Calculated properties

monoclinic ScSeF (space group C2/m, No. 12), +1.5% (001) biaxial strain by MACE-MPA-0+D3(BJ) (machine-learned potential) => E(ε) − E(0) 3.246 meV atom⁻¹, average of the two in-plane principal stresses (tension taken as positive) 1.918 GPa
tetragonal AgHg2InSe4 (space group I-42m, No. 121), -3% (001) biaxial strain by PET-MAD-S 1.6 (machine-learned potential) => E(ε) − E(0) 5.362 meV atom⁻¹, average of the two in-plane principal stresses (tension taken as positive) -1.000 GPa
tetragonal Pb4S2SeTe (space group P4mm, No. 99), uniaxial [100] strain of +4.5%, laterally clamped by r2SCAN+SOC => E(ε) − E(0) 13.41 meV atom⁻¹, stress along the uniaxial loading direction (positive for tension) 3.045 GPa
Mg2Cd3Se5 (space group R-3m), +5.4% shear strain between [1-100] and [11-20] by PET-OMAD-S (machine-learned potential) => E(ε) − E(0) 6.682 meV atom⁻¹, shear stress τ 1.844 GPa
tetragonal Cu3Sc3SiSe8 (space group P-4, No. 81), (001) plane strained biaxially by -3.6%, remaining dimensions unchanged by r2SCAN+SOC => E(ε) − E(0) 21.75 meV atom⁻¹, average of the two in-plane principal stresses (tension taken as positive) -4.235 GPa
scheelite-type LuVO4 (space group I4_1/a, No. 88), -1% (110) biaxial strain by DFT (r2SCAN) => E(ε) − E(0) 1.721 meV atom⁻¹, average of the two in-plane principal stresses (tension taken as positive) -2.417 GPa
15R-ZnS, -3% strain applied along the [1-100] axis by DFT (r2SCAN) => E(ε) − E(0) 5.334 meV atom⁻¹, stress along the uniaxial loading direction (positive for tension) -2.866 GPa
rhombohedral InGaO3 (space group R3c, No. 161), +0.75% (0001) biaxial strain by DFT (PBEsol) => E(ε) − E(0) 1.495 meV atom⁻¹, average of the two in-plane principal stresses (tension taken as positive) 2.878 GPa
tetragonal In2AlP2As (space group I-4m2, No. 119), +1.6% (001) biaxial strain by DFT (r2SCAN) => E(ε) − E(0) 3.857 meV atom⁻¹, average of the two in-plane principal stresses (tension taken as positive) 1.552 GPa
rhombohedral ScAlPAs (space group R3m, No. 160), +0.5% (11-20) biaxial strain by PET-MAD-S 1.6 (machine-learned potential) => E(ε) − E(0) 0.423 meV atom⁻¹, average of the two in-plane principal stresses (tension taken as positive) 0.578 GPa
1T-HfSe2 (space group P-3m1), +1.6% uniaxial strain along [1-100] by r2SCAN+rVV10 => E(ε) − E(0) 2.309 meV atom⁻¹, stress along the uniaxial loading direction (positive for tension) 1.884 GPa
rhombohedral MgCd4S2Se3 (space group R3m, No. 160), -1.5% strain applied along the [0001] axis by Hartree-Fock => E(ε) − E(0) 1.486 meV atom⁻¹, stress along the uniaxial loading direction (positive for tension) -1.093 GPa
tetragonal ScInAl2N4 (space group P-4m2, No. 115), +2.4% (100) biaxial strain by PET-MAD-S 1.6 (machine-learned potential) => E(ε) − E(0) 15.80 meV atom⁻¹, average of the two in-plane principal stresses (tension taken as positive) 8.197 GPa
orthorhombic AlBN2 (space group Pmc2_1, No. 26), -2.4% (100) biaxial strain by PET-OMat-S (machine-learned potential) => E(ε) − E(0) 19.15 meV atom⁻¹, average of the two in-plane principal stresses (tension taken as positive) -15.96 GPa
Tl2H2I3Br (space group Fmm2), +1% biaxial strain in the (001) plane by SCAN+rVV10 => E(ε) − E(0) 0.549 meV atom⁻¹, average of the two in-plane principal stresses (tension taken as positive) 0.332 GPa
Cd2Zn2S3Se (space group Cmm2), +3.6% uniaxial strain along [010] by DFT (PBEsol) => E(ε) − E(0) 5.701 meV atom⁻¹, stress along the uniaxial loading direction (positive for tension) 2.238 GPa